Calculated properties

compound, space group, functional, elastic constant C44 [GPa], Poisson's ratio (Hill average), longitudinal speed of sound in a polycrystal [km/s], transverse speed of sound in a polycrystal [km/s], elastic Debye temperature [K]
Rh3Mn2Mg, P4/mmm, PET-OMat-S (machine-learned potential), 85.68, 0.291, 5.224, 2.837, 388.5
ZrSr2O2Se2, I4/mmm, SevenNet-0 (machine-learned potential), 15.37, 0.288, 4.601, 2.510, 302.5